RPBE//rev-vdW-DF2 gives the reaction Ru(CH3)Cp(CO)2* → Ru(CH2)Cp(CO)2* + H* on Ru(0001) (remark: this method puts whole depositions too far uphill) a reaction energy with each species adsorbed separately of -0.60 eV.